At the r²SCAN level, rhombohedral W8B2C7 in R-3m shows a volume of 10 Å³/atom.